{"formula": "m-HfO2", "case": "complex of a carbon-for-oxygen substitution and a nitrogen-for-oxygen substitution", "xc": "r²SCAN", "remark": "C_O–N_O(+7) may not be converged; a level of C_O–N_O may be missing", "metastable transition level above valence band (+7/+6) [eV]": -0.17}
{"formula": "c-In2O3", "case": "complex of a carbon-for-oxygen substitution and a zinc-for-indium substitution", "xc": "HSE06", "remark": "C_O–Zn_In(+5) may not be converged", "transition level above valence band (+5/+3) [eV]": 1.91, "transition level below conduction band (+5/+3) [eV]": 0.69}
{"formula": "Ge2La6MnS14", "sg": "P3", "case": "neutral missing lanthanum atom, lanthanum-rich environment, lattice site 3d at (x, y, z) = (0.36, 0.23, 0.51)", "xc": "r²SCAN", "unrelaxed formation energy [eV]": 9.53, "change of net moment [μB]": 1}
{"formula": "calcium carbide (CaC2)", "sg": "I4/mmm", "case": "boron-for-carbon substitution, in the growth limit that most favours this defect", "xc": "r2SCAN with HSE06 band edges", "formation energy with Fermi level in mid gap [eV]": -0.14}
{"formula": "Ge2N2O", "sg": "Cmc2_1", "case": "fluorine-for-oxygen substitution", "xc": "DD-RSH-CAM", "transition level above valence band (+1/-1) [eV]": 4.21, "transition level below conduction band (+1/-1) [eV]": 1.50}
{"formula": "cesium gold fluoride (CsAu2F7)", "sg": "C2/c", "case": "oxygen-for-fluorine substitution, site 4e, (x, y, z) = (0, 0.68, 0.25), μ limit with the lowest defect E_form", "xc": "r2SCAN with HSE06 band edges", "remark": "further charges may be stable", "formation energy with Fermi level at valence band top (charge 0) [eV]": 1.36, "formation energy with Fermi level at valence band top (charge -1) [eV]": 4.28}
{"formula": "NiAs-type BaO", "sg": "P6_3/mmc", "case": "nickel-for-barium substitution", "xc": "r2SCAN with HSE06 band edges", "zero phonon line (hole capture at charge -1) [eV]": 2.26, "relaxation energy (hole capture at charge -1) [eV]": 1.27, "emission peak if radiative (hole capture at charge -1) [eV]": 0.98, "emission width at 300 K (hole capture at charge -1) [eV]": 0.64}
{"formula": "L12 Co3Ti (111) surface", "sg": "Pm-3m", "case": "top layer Co3Ti, then Co3Ti", "xc": "r²SCAN", "tensile surface stress averaged over directions [N/m]": 2.1}
{"formula": "strontium hafnium oxide (SrHfO3)", "sg": "Cmcm", "case": "(001) slab, top layer Sr2O2, then O and, on the other side, top layer O, then Hf2O2", "xc": "r²SCAN", "mean surface energy [J/m²]": 1.29, "filled surface states above valence top [eV]": 0.76, "mean tensile surface stress averaged over directions [N/m]": 1.2}
{"formula": "silver cadmium aluminum telluride (AgCdAlTe3)", "sg": "Cm", "case": "missing cadmium atom, in the growth limit that most favours this defect", "xc": "r2SCAN+rVV10 with HSE06 band edges", "remark": "further charges may be stable", "formation energy with Fermi level in mid gap [eV]": 0.31}
{"formula": "terbium copper tin sulfide (Tb3CuSnS7)", "sg": "P6_3", "case": "magnesium-for-copper substitution", "xc": "HSE06", "remark": "4f levels left out", "transition level above valence band (+1/-1) [eV]": 2.11, "transition level below conduction band (+1/-1) [eV]": 0.46}
{"formula": "W2SeS3", "sg": "P-6m2", "case": "neutral S vacancy, site 2g at 0 0 0.31, S-rich", "xc": "r2SCAN+rVV10", "formation energy [eV]": 3.43}